When a free pair of neutral aluminum and selenium atoms (lowest electronic state found, spin-unrestricted) is calculated with scalar-relativistic r2SCAN, the expectation value of S² at a separation of 0.2 Å is 3.75, the expectation value of S² at a separation of 0.25 Å is 3.76, the expectation value of S² at a separation of 0.3 Å is 3.75, the expectation value of S² at a separation of 0.35 Å is 3.75, the expectation value of S² at a separation of 0.4 Å is 0.79 and the expectation value of S² at a separation of 0.45 Å is 0.76. We ran r2SCAN+rVV10 on N vacancy filled by CO in a freestanding h-BN monolayer (remark: such values missed their lab check) and found that its (0/+) donor level above the valence band is -0.26 eV, its ε(+1/0) − E_vac is -6.30 eV, its (-/0) acceptor level above the valence band is 2.74 eV and its ε(0/-1) − E_vac is -3.30 eV.